Simulation summary

- the gas-phase dissociation CuCl(NH3) → Cu(NH3) + Cl: r2SCAN-D4//ωB97X-D3(BJ) (remark: not checked against measurements) BDE(0 K) 5.01 eV
- the gas-phase dissociation BH(OMe) → BH + OCH3: ωB97M-V//ωB97X-D3(BJ) (remark: not checked against measurements) BDE(0 K) 4.99 eV
- vapor-phase Ta(OH)4 splitting into neutral Ta(OH)3 and OH fragments: PBE0-D3(BJ)//ωB97X-D3(BJ) (remark: not checked against measurements) BDE(0 K) 4.46 eV
- vapor-phase (CF3)2CHOH splitting into neutral CF3CHOH and CF3 fragments, parent molecule: hexafluoroisopropanol: r2SCAN-D4//ωB97X-D3(BJ) (remark: not checked against measurements) BDE(0 K) 3.44 eV